formula  space group  system  theory  remark  net magnetic moment of the simulation cell (spin only) [μ_B]  highest spin magnetic moment among all atomic sites [μ_B]
Sn3Si7  Cm, #8  neutral Si vacancy (site 1 of 7), 30-atom host supercell  r²SCAN  doubtful  0.498  0.087
SnBiSbTe4  -  neutral Sb vacancy in a sheet, 28-atom host supercell  GGA-PBEsol  doubtful: the moment doesn't fit the electron count, so bands are partly filled on this k-mesh  0.776  0.083
SnSiO4  Cmmm, #65  substitutional N on the O site (4-fold site), 25% N-doped  GGA-PBEsol  -  1  0.582
NaNO2  Imm2, #44  substitutional C on the N site, 25% C-doped  DFT-LDA  -  1  0.175